compound; symmetry; system; method; remark; electron affinity [eV]
In2Ga4SeS5; -; neutral S vacancy (site 1 of 5) in a sheet, 36-atom cell; PBE; doubtful; 4.8
(10-10) 2H-silicon carbide surface; P63mc, #186; 13.4 Å film, hydrogen-capped; HSEsol; -; 2.1